First-principles data

CsLiZrF₆ (space group P312)
functional: PET-MAD-S 1.6 (machine-learned potential)
elastic stiffness constant C44: 12.53 GPa
Poisson's ratio (Voigt–Reuss–Hill average): 0.320
longitudinal wave speed cL in a polycrystal: 3.476 km/s
transverse acoustic velocity vT in polycrystalline form: 1.788 km/s
elastic Debye temperature θD: 225.4 K

Ru₂RhCo₅ (space group P3m1)
functional: PET-OMat-S (machine-learned potential)
elastic stiffness constant C44: 99.33 GPa
Poisson's ratio (Voigt–Reuss–Hill average): 0.251